DFT results

Ba2AuO2Br (space group #166) | SCAN | V/N 27 Å³/atom
Y2IrCo3 (space group #166) | r2SCAN+rVV10 | electronic density of states near the Fermi level (within about 0.2 eV) 0.677 states/eV per atom | spin polarization near the Fermi level -68.45 % | max. atomic spin moment ms 1.703 μB
C34H24Se2 (space group #15) | MACE-MPA-0+D3(BJ) (machine-learned potential) (remark: doubtful: it relaxed to a cell whose proportions differ from the given one's by over 8%) | V/N 11 Å³/atom
Nb2W2S7Se (space group #156) | r2SCAN+D3(BJ) | unit cell dimension a 3.260 angstrom | unit cell dimension c 24.71 angstrom | crystallographic density Dx 6.256 g/cc | nearest-neighbor distance averaged over all atoms 2.447 angstrom | shortest bond length from Se to its first coordination sphere 2.571 angstrom | d_max from Se to its first coordination shell 2.571 angstrom
NbMoWReSe8 (space group #25) | HSE06+D3(BJ) | theoretical energy gap 0.0 eV
ReNb2WSe8 (space group Pmm2) | r2SCAN+rVV10 | electronic density of states near the Fermi level (within about 0.4 eV) 0.262 states/eV per atom
MgCd3S3Se (space group #47), under biaxial strain of +0.75% in the (100) plane | DFT-r2SCAN | strain energy Es 0.824 meV atom⁻¹ | avg. in-plane stress (+ = tension) 1.063 GPa
SrCu2SbF8 (space group #2) | DFT-HSE06 | net magnetization 0.1 μ_B/atom
Ti5Mo4Ir (space group #123) | DFT-HSE06 | theoretical energy gap 0.0 eV
K2ZrTaO6 (space group #225) | DFT (LDA) | ΔEf -2.9 eV per atom
Mo4Ag (space group #87) | PET-OMat-S (machine-learned potential) | ΔEf 0.3 eV per atom
YLu2NbO7 (space group #63), keeping the LaLu2NbO7 lattice | DFT-PBEsol | theoretical energy gap 2.7 eV
ZrTiMo2Si2 (space group Pmn21), on the lattice of HfZrMo2Si2 | PET-MAD-S 1.6 (machine-learned potential) | bulk modulus K 147 GPa
Cs2K2Mg4Sb3As (space group I4mm) | DFT-HSE06 | CBM effective mass 0.18 m0
Ag3In2 (space group P-3m1) | MS2 (remark: doubtful: it includes the strain energy of another functional's geometry) | ΔEf 0.0 eV per atom
FeCo5Ga2 (space group #139) | LDA (VWN) | theoretical energy gap 0.0 eV
Mn2Co3Al (space group #65), -0.5% uniaxial strain parallel to [001] | DFT-PBEsol | unit cell dimension a 3.959 angstrom | unit-cell edge length b 11.89 angstrom | unit cell dimension c 2.828 angstrom | crystallographic density Dx 7.827 g/cc | nearest-neighbor distance averaged over all atoms 2.420 angstrom | shortest bond length from Al to its first coordination sphere 2.433 angstrom
Co6NbSi4 (space group #187) | DFT-PBEsol | ΔEf -0.6 eV per atom
MgNi2O3 (space group #15) | DFT-r2SCAN (remark: not the ground state) | ΔEf -1.8 eV per atom
UFe2Si2 (space group #139), (001) biaxial strain, ε∥ = +2.25%, ε⊥ = 0 | PBEsol+SOC | net magnetization 0.1 μ_B/atom
Y4CuZn (space group #123) | DFT-PBEsol | ΔEf -0.2 eV per atom
C10H16N2O2 (space group #2), pressure: 0.5 GPa | TASK | theoretical energy gap 3.8 eV
AuBiTe (space group C2/c) | DFT-r2SCAN | theoretical min. direct gap 0.654 eV
strontium pyrovanadate (space group #12) | DFT-r2SCAN (remark: doubtful) | CBM effective mass 2.36 m0
ScZr4TiSi4 (space group #83) | PET-OMat-S (machine-learned potential) | bulk modulus K 123 GPa
Fe3NiSi4 (space group R3), at 2.5 GPa | PBEsol+DMFT | largest local d moment surviving at long times in the paramagnet 0.398 μB | maximum instantaneous local moment of a d shell 1.638 μB | mass enhancement factor 1.526
Ti6Sb2O (space group C2/m) | SevenNet-0 (machine-learned potential) (remark: without LO-TO splitting) | highest Γ-point phonon frequency 334 cm-1
Nb2Co3Zn2 (space group #166), FM ordering | DFT-PBEsol | polycrystalline transverse sound velocity 2.244 km s⁻¹ | Debye temperature from elastic constants 315.3 K
HfZrIr2Co2Tl2 (space group #115) | PBEsol+SOC | net magnetization 0.3 μ_B/atom
ecandrewsite (zinc metatitanate), -0.5% uniaxial strain parallel to [0001] | DFT-HSE06 | V/N 10 Å³/atom
SrSnHf2O6 (space group P4/mmm) | DFT-PBEsol (remark: doubtful) | CBM effective mass 0.48 m0
Sc2Mn2Ga2C (space group #12), pressure: 5 GPa | DFT-PBEsol | d_max from Mn to its first coordination shell 1.813 angstrom | volume change -3.342 %